Calculated properties

We ran r2SCAN+rVV10 on LiYS₂ [R3̄m, No. 166] and found that its D_calc is 3.30 g/cm³, its energy relative to competing phases is -51 meV atom⁻¹ and its cohesive energy E_c is 5.17 eV atom⁻¹.
When chalcopyrite-type ZnSiP₂ is calculated with r²SCAN, the modulus of rigidity (G) is 60 GPa and the Young's modulus (Y) is 148 GPa.